Simulation summary

Q: What does transition-state theory on rev-vdW-DF2//r2SCAN+rVV10 give for the reaction Ru(acac)(CO)2* + H2 → RuH(CO)2* + Hacac on amorphous Al2O3 with 7.2 OH per nm², carrying the product of O-H* + Ru(acac)2(CO)2 → O-Ru(acac)(CO)2* + Hacac (2.22 nm² cell, gas at 10 Pa) (remark: not checked against measurements; one patch of a glass that a learned potential made; the slab has a lower form)?
A: The log10(r_net / s⁻¹) per site at 150 °C, competing reactions neglected is -1.3, the log10(r_net / s⁻¹) per site at 250 °C, competing reactions neglected is -0.6, the log10(r_net / s⁻¹) per site at 350 °C, competing reactions neglected is -0.1 and the log10(r_net / s⁻¹) per site at 450 °C, competing reactions neglected is 0.2.

Q: What does transition-state theory on r2SCAN+rVV10 give for the reaction AlCl3 → AlCl2* + Cl* at a full inhibitor layer of aniline (bound by aniline → C6H6N* + ½ H2; 5.4 per nm²), less one molecule per cell, on clean Cu(111) surface (1.48 nm² slab cell, gas phase at 10 Pa) (remark: not checked against measurements; from a constrained structure, not a true saddle; the product can fall back, so it assumes a further step that takes 1 s; the top may be a constrained point on the way into the layer; with estimated vibrations)?
A: The log10(r_net / s⁻¹) per site at 150 °C, competing reactions neglected is -5.9, the log10(r_net / s⁻¹) per site at 250 °C, competing reactions neglected is -7.0 and the log10(r_net / s⁻¹) per site at 350 °C, competing reactions neglected is -7.7.

Task: estimate the transition-state theory on r2SCAN+rVV10 result for the reaction Hf(NMe2)4 → Hf(NMe2)3* + NMe2* (Hf(NMe2)4 = tetrakis(dimethylamido)hafnium) at a full inhibitor layer of butanethiol (bound by BuSH → C4H9S* + ½ H2; 6.5 per nm²), less one molecule per cell, on clean NiAl(110) surface (0.92 nm² slab cell, gas phase at 10 Pa) (remark: not checked against measurements; a lower path may exist; a product has no bond to the surface, and might desorb; a surface atom is drawn up, over an unknown barrier; an inhibitor lifts off the surface, over an unknown barrier; an unconfirmed saddle; includes a rearrangement of the surface; the inhibitors move aside, over an unknown barrier; the product can fall back, so it assumes a further step that takes 1 s; the reference layer relaxed to a lower form; with estimated vibrations).
Answer: log10(r_net / s⁻¹) per site at 150 °C, competing reactions neglected -38.8, log10(r_net / s⁻¹) per site at 250 °C, competing reactions neglected -35.2 and log10(r_net / s⁻¹) per site at 350 °C, competing reactions neglected -32.7

Q: What does transition-state theory on rev-vdW-DF2//r2SCAN+rVV10 give for the reaction MoOF4 → MoF4* + O* at a full inhibitor layer of acetic acid (bound by AcOH → C2H3O* + O* + ½ H2; 3.9 per nm²) on clean Mo(110) surface (1.54 nm² slab cell, gas phase at 10 Pa) (remark: not checked against measurements; no saddle was found; the product can fall back, so it assumes a further step that takes 1 s; the products lie above the transition state; with estimated vibrations)?
A: The log10(r_net / s⁻¹) per site at 250 °C, competing reactions neglected is -2.5, the log10(r_net / s⁻¹) per site at 400 °C, competing reactions neglected is -4.9 and the log10(r_net / s⁻¹) per site at 550 °C, competing reactions neglected is -6.4.

Task: estimate the transition-state theory on rev-vdW-DF2//r2SCAN+rVV10 result for the reaction [C5H7O2]* + Mo(CO)6 → [C5H7O2]Mo(CO)5* + CO at a full inhibitor layer of acetylacetone (enol) (bound by Hacac → C5H7O2* + ½ H2; 3.4 per nm²), less one molecule per cell, on clean TiN(100) surface (1.78 nm² slab cell, gas phase at 10 Pa) (remark: not checked against measurements; from a constrained structure, not a true saddle; the final products' energy is unknown; with estimated vibrations).
Answer: log10(r_net / s⁻¹) per site at 150 °C, competing reactions neglected -27.7, log10(r_net / s⁻¹) per site at 250 °C, competing reactions neglected -22.8 and log10(r_net / s⁻¹) per site at 350 °C, competing reactions neglected -19.4

Q: What does transition-state theory on r2SCAN+rVV10 give for the reaction RuH(dmpd)* + H2 → RuH2* + Hdmpd on Si(100)-(2×1), with one H on each dimer atom, carrying the product of Si-H* + Ru(dmpd)2 → Si-Ru(dmpd)* + Hdmpd (with further changes of bonds) (1.18 nm² cell, gas at 10 Pa) (remark: not checked against measurements; a higher saddle may lie on the way; includes a rearrangement of the surface; other bonds change too; the precursor's own reaction is doubtful; the product can fall back, so it assumes a further step that takes 1 s)?
A: The log10(r_net / s⁻¹) per site at 150 °C, competing reactions neglected is -11.4, the log10(r_net / s⁻¹) per site at 250 °C, competing reactions neglected is -7.8, the log10(r_net / s⁻¹) per site at 350 °C, competing reactions neglected is -5.1 and the log10(r_net / s⁻¹) per site at 450 °C, competing reactions neglected is -3.3.

Q: What does transition-state theory on HSE06-D3(BJ)//r2SCAN+rVV10 give for the reaction [C2H5S2]* + HfCl4 → Cl* + [C2H5S2]HfCl3 at a full inhibitor layer of 1,2-ethanedithiol (bound by ethanedithiol + OH* → C2H5S2* + H2O; 3.3 per nm²) on amorphous HfO2 film surface with an areal OH density of 6.7/nm² (1.19 nm² slab cell, gas phase at 10 Pa) (remark: not checked against measurements; an unconfirmed saddle; one patch of a glass that a learned potential made; the separated products may be too high; with estimated vibrations)?
A: The log10(r_net / s⁻¹) per site at 150 °C, competing reactions neglected is 3.2, the log10(r_net / s⁻¹) per site at 250 °C, competing reactions neglected is 4.0 and the log10(r_net / s⁻¹) per site at 350 °C, competing reactions neglected is 3.9.

Q: What does transition-state theory on HSE06-D3(BJ)//r2SCAN+rVV10 give for the reaction Hf(NMe2)4 → Hf(NMe2)3* + NMe2* (Hf(NMe2)4 = tetrakis(dimethylamido)hafnium) at a full inhibitor layer of pyridine (bound by pyridine → C5H4N* + H*; 2.0 per nm²) on amorphous MoO3 with 4.1 OH/nm² (model of the native oxide on Mo) (1.46 nm² slab cell, gas phase at 10 Pa) (remark: not checked against measurements; a structure isn't fully relaxed; a surface atom is drawn up, over an unknown barrier; from a constrained structure, not a true saddle; its electronic state is in doubt; one patch of a glass that a learned potential made; the product can fall back, so it assumes a further step that takes 1 s; with estimated vibrations)?
A: The log10(r_net / s⁻¹) per site at 150 °C, competing reactions neglected is -5.6, the log10(r_net / s⁻¹) per site at 250 °C, competing reactions neglected is -5.7 and the log10(r_net / s⁻¹) per site at 350 °C, competing reactions neglected is -7.1.